Computed values

r2SCAN meta-GGA run on Al4Au3Ca2Pt3 [Cmmm, orthorhombic] finished: average bond length from Au to its 8 closest atoms = 2.707 Å
GGA-PBEsol run on AgAu2Hf3Zn6 [Immm, orthorhombic] finished: average bond length from Au to its 8 closest atoms = 2.732 Å